First-principles data

We ran r2SCAN meta-GGA on Au9In3Bi2Sb in R3, no. 146 (8 GPa) and found that its lattice parameter along the a axis is 7.877 Å, its lattice constant c is 17.70 Å, its theoretical density is 13.91 g/cm^3, its mean nearest-neighbour distance is 2.724 Å, its shortest In–neighbor distance in the first coordination shell is 2.714 Å and its ΔV/V is -7.871 %.
We ran r2SCAN meta-GGA on Pt3Ag5 in Cmmm, no. 65 and found that its lattice parameter along the a axis is 7.958 Å, its b is 8.331 Å, its lattice constant c is 3.966 Å, its theoretical density is 14.21 g/cm^3 and its mean nearest-neighbour distance is 2.795 Å.
We ran r2SCAN meta-GGA on NiFe3O6 in Cmmm, no. 65 and found that its lattice parameter along the a axis is 7.253 Å, its b is 9.621 Å, its lattice constant c is 2.942 Å, its theoretical density is 5.213 g/cm^3, its mean nearest-neighbour distance is 1.865 Å and its shortest Fe–neighbor distance in the first coordination shell is 1.782 Å.
When Rn in Im-3m, no. 229 (1.5 GPa) is calculated with HSE06+D3, the lattice parameter along the a axis is 4.825 Å, the theoretical density is 6.564 g/cm^3, the mean nearest-neighbour distance is 4.179 Å, the shortest Rn–neighbor distance in the first coordination shell is 4.179 Å, the d_max from Rn to its first coordination shell is 4.179 Å and the ΔV/V is -26.93 %.
When LaY5Sc2O12 in P1, no. 1 is calculated with r2SCAN meta-GGA, the lattice parameter along the a axis is 6.605 Å, the b is 6.607 Å, the lattice constant c is 6.667 Å, the theoretical density is 4.950 g/cm^3, the mean nearest-neighbour distance is 2.165 Å and the shortest Y–neighbor distance in the first coordination shell is 2.218 Å.
When Ag2SbOF5 in Imm2, no. 44 is calculated with HSE06 hybrid DFT (remark: doubtful: two programs disagree under PBEsol), the lattice parameter along the a axis is 6.703 Å and the lattice constant c is 6.834 Å.
When TiMnO3 in R3c (at 2.5 GPa) is calculated with r2SCAN meta-GGA, the lattice parameter along the a axis is 5.156 Å, the lattice constant c is 13.73 Å, the theoretical density is 4.754 g/cm^3, the mean nearest-neighbour distance is 1.912 Å, the shortest O–neighbor distance in the first coordination shell is 1.870 Å and the d_max from O to its first coordination shell is 2.235 Å. In experiments on TiMnO3 (II, R3c) at ambient pressure, a = 5.205, c = 13.699 Å (298 K). In experiments on TiMnO3 (LiNbO3 structure (TiMnO3-II), R3c) at ambient pressure, the density is 4.68 g/cm³.
When MgLa2Zn3 in P4/mmm, no. 123 is calculated with r2SCAN meta-GGA, the lattice parameter along the a axis is 3.500 Å, the lattice constant c is 11.37 Å, the theoretical density is 5.941 g/cm^3, the mean nearest-neighbour distance is 3.059 Å, the shortest Mg–neighbor distance in the first coordination shell is 2.891 Å and the d_max from Mg to its first coordination shell is 2.891 Å.
We ran r2SCAN+D3(BJ) on TaSe2 in R-3m, no. 166 (under biaxial strain of +0.8% in the (0001) plane) and found that its lattice parameter along the a axis is 3.510 Å, its lattice constant c is 19.16 Å, its theoretical density is 8.262 g/cm^3, its mean nearest-neighbour distance is 2.597 Å, its shortest Se–neighbor distance in the first coordination shell is 2.597 Å and its d_max from Se to its first coordination shell is 2.597 Å. In experiments on unstrained TaSe2 (3R, R-3m), a = 3.428, c = 19.1 Å (phase reported at Ta excess x 0.03-0.25). In experiments on unstrained TaSe2 (CdCl2 type, R-3m), the density is 8.593 g/cm³ (powder, X-ray density).
When Ti5ZnGa2 in I4/mmm, no. 139 is calculated with r2SCAN meta-GGA, the lattice parameter along the a axis is 4.000 Å, the lattice constant c is 15.81 Å, the theoretical density is 5.831 g/cm^3 and the mean nearest-neighbour distance is 2.788 Å.
When LaPdPtGe2 in F222 (I-4m2 order) is calculated with r2SCAN meta-GGA, the lattice parameter along the a axis is 6.215 Å, the b is 6.218 Å, the lattice constant c is 10.11 Å, the theoretical density is 9.955 g/cm^3 and the mean nearest-neighbour distance is 2.696 Å.
When ScMnFe2C in P4/mmm, no. 123 is calculated with GGA-PBEsol (remark: doubtful), the lattice parameter along the a axis is 3.826 Å.
When HfZr2Ti2O10 in R3m, no. 160 (5 GPa) is calculated with r2SCAN meta-GGA, the lattice parameter along the a axis is 3.518 Å, the lattice constant c is 42.21 Å, the theoretical density is 6.791 g/cm^3, the mean nearest-neighbour distance is 2.087 Å, the shortest Ti–neighbor distance in the first coordination shell is 1.955 Å and the d_max from Ti to its first coordination shell is 2.122 Å.
We ran HSE06 hybrid DFT on Rb2ZrI3Br3 in R-3m (at 3 GPa) and found that its lattice parameter along the a axis is 7.616 Å, its lattice constant c is 36.95 Å, its theoretical density is 4.737 g/cm^3, its mean nearest-neighbour distance is 2.914 Å, its shortest Rb–neighbor distance in the first coordination shell is 3.621 Å and its d_max from Rb to its first coordination shell is 4.609 Å.
We ran HSE06+D3 on C7H3F2N in P21/m, no. 11 (3 GPa) and found that its lattice parameter along the a axis is 3.502 Å, its b is 7.271 Å, its lattice constant c is 10.12 Å, its theoretical density is 1.793 g/cm^3, its mean nearest-neighbour distance is 1.194 Å and its shortest H–neighbor distance in the first coordination shell is 1.076 Å.
We ran r2SCAN meta-GGA on MgZn2HgSTe3 in Pm, no. 6 and found that its lattice parameter along the a axis is 7.493 Å, its b is 4.354 Å, its lattice constant c is 7.502 Å, its theoretical density is 5.523 g/cm^3, its mean nearest-neighbour distance is 2.537 Å and its lattice angle β of the conventional cell is 108.8 °.